First-principles data

[r2SCAN+rVV10] AuSn5Te4 in I4/mmm: shortest Au–Sn distance = 2.76 Å, shortest Sn–Te distance = 3.09 Å
[r2SCAN+rVV10] RbTlBeBr4 in P2_1/m: shortest Be–Br distance = 2.18 Å, shortest Rb–Br distance = 3.32 Å, shortest Tl–Br distance = 3.33 Å
[r2SCAN+rVV10] GeSb2Te4 in Pbam: shortest Sb–Te distance = 2.78 Å, shortest Ge–Te distance = 2.92 Å
[r2SCAN+rVV10] MnAuTe2 in R-3m: shortest Au–Te distance = 2.57 Å, shortest Mn–Te distance = 2.77 Å